non-crystalline InGaZnO4, Zn atom (bonded to 4 O at 1.91 to 2.05 Å), defect-free, melt-quenched sample 6 by LAK on r²SCAN geometries (remark: such values missed their lab check; a learned potential made the glass) → zinc-67 quadrupolar coupling C_Q 48.6 MHz